Q: What does r2SCAN+rVV10 give for a freestanding HfO₂ membrane with (110) faces and 5 cation layers, derived from the cubic Fm-3m polymorph (bare, held to its symmetry) (remark: not checked against measurements; keeps its phase only while its symmetry is held)?
A: The surface energy (mean of both faces) is 1.99 J/m2, the energy relative to the bulk monoclinic (P21/c) phase is 1095.1 meV per cation, the energy above the lowest structure found for this film is 109 meV per cation and the magnitude of the difference between its faces' vacuum levels is 0.00 eV.

Q: What does r2SCAN+rVV10 give for an unsupported 8-cation-layer Hf₀.₅Zr₀.₅O₂ (001) slab cleaved from the antipolar Pbca phase (indexed on a 10.0 × 5.2 × 5.1 Å cell, Hf and Zr in alternate planes, bare) (remark: not checked against measurements)?
A: The surface energy (mean of both faces) is 2.13 J/m2, the energy relative to the bulk monoclinic (P21/c) phase is 458.8 meV per cation, the energy of the crystal that it was cut from relative to the bulk monoclinic (P21/c) phase is 22.0 meV per cation and the magnitude of the difference between its faces' vacuum levels is 0.00 eV.

Task: estimate the rev-vdW-DF2 result for the (111) surface of NiAl in Pm-3m (outer planes as cut: Ni/Al/Ni/Al at depths of 0.0/0.8/1.7/2.5 Å) (remark: not checked against measurements).
Answer: surface energy (at mid-range chemical potentials) 2.34 J/m2, surface energy (Al-poor limit) 2.19 J/m2 and surface energy (Al-rich limit) 2.48 J/m2

Task: estimate the LDA on r2SCAN+rVV10 geometries result for a free-standing (210) film of 6 cation layers cut from brookite (Pbca) TiO2 (indexed on a 9.2 × 5.4 × 5.1 Å cell, bare) (remark: not checked against measurements).
Answer: surface energy (mean of both faces) 0.98 J/m2 and magnitude of the difference between its faces' vacuum levels 0.02 eV

Q: What does r2SCAN+rVV10//rev-vdW-DF2 give for a (10-11) slab of TaSi₂ in P6₄22 (outer planes as cut: TaSi/Ta/TaSi/Si at depths of 0.0/0.6/1.2/1.7 Å) (remark: not checked against measurements)?
A: The surface energy (at mid-range chemical potentials) is 3.07 J/m2.

Task: estimate the LDA on r2SCAN+rVV10 geometries result for a slab model of the orthorhombic Pca21 ZrO₂ (011) surface (free-standing, 8 cation layers) (polar axis c, with 1 × (NH2⁻ added on the positive face and H⁺ added on the negative face) per 38 Å² cell) (remark: not checked against measurements).
Answer: surface energy (mean of both faces, relative to the crystal and free NH3 at 0 K) 1.35 J/m2, energy relative to the bulk monoclinic (P21/c) phase and free NH3 at 0 K 438.8 meV per cation and energy of the crystal that it was cut from relative to the bulk monoclinic (P21/c) phase 40.1 meV per cation

Task: estimate the RPBE//rev-vdW-DF2 result for a (213) slab of Al₃Ta in I4/mmm (outer planes as cut: Al/Al/Al/Ta at depths of 0.0/0.4/0.7/1.1 Å, axes: 3.8 × 3.8 × 8.6 Å) (remark: not checked against measurements).
Answer: surface energy (at mid-range chemical potentials) 1.65 J/m2

Task: estimate the LDA on r2SCAN+rVV10 geometries result for an unsupported (10-10) nanosheet of 6 cation layers taken from the wurtzite polymorph of ZnO (P6_3mc) (2×1 cell, with 2 × (O replaced by NH) on each face per 34 Å² cell) (remark: not checked against measurements; unsure, as the film's gap is nearly or fully closed in r2SCAN+rVV10).
Answer: surface energy (mean of both faces, relative to the crystal and free NH3 and H2O at 0 K) 1.45 J/m2, energy relative to the bulk wurtzite (P63mc) phase and free NH3 and H2O at 0 K 253.1 meV per cation and energy change from the bare film (per O replaced by NH, taking up NH3 and giving off H2O, negative if favorable) 0.330 eV